First-principles data

compound; space group; case; theory; remark; ¹⁷⁷Hf Fermi contact hyperfine interaction [MHz]; ¹⁷⁷Hf dipolar HFC A_dip (A∥ = A_iso + 2A_dip) [MHz]
monoclinic HfO₂; P2₁/c, monoclinic; oxygen-site sulfur adjacent to hafnium-site zirconium (S_O–Zr_Hf), charge -1, spin 1/2, on the O site with 3 Hf at a mean 2.08 Å, about C1 symmetry, nucleus: Hf with 7 O at 2.05 to 2.25 Å, 3.3 Å from the atom with the most spin; r2SCAN on HSE06 geometries; "hardly checked against measurements for such a metal; the isotropic part lacks core polarization"; 2.18; -0.34
ordered Hf₀.₅Zr₀.₅O₂; Pc, monoclinic; oxygen-site nitrogen adjacent to oxygen-site nitrogen (N_O–N_O), polar orthorhombic phase, Hf and Zr in alternate (001) planes, charge -1, spin 1/2, on the O site with 2 Hf and 1 Zr at a mean 2.11 Å and the O site with 2 Hf and 2 Zr at a mean 2.19 Å, about C1 symmetry, nucleus: Hf with 1 N at 2.10 Å and 6 O at 2.11 to 2.25 Å, 2.1 Å from the atom with the most spin; PBEsol on HSE06 geometries; "this charge is never the stable one; the isotropic part lacks core polarization"; -21.2; 0.54
zircon-type HfSiO₄; -; hafnium-site lanthanum adjacent to hafnium-site yttrium (La_Hf–Y_Hf), charge 0, spin 1, about C1 symmetry, nucleus: Hf with 8 O at 2.03 to 2.29 Å, 2.09 Å from the atom with the most spin; PBEsol on HSE06 geometries; "the defect's images may have set the spin's place; the isotropic part lacks core polarization"; -6.13; -0.21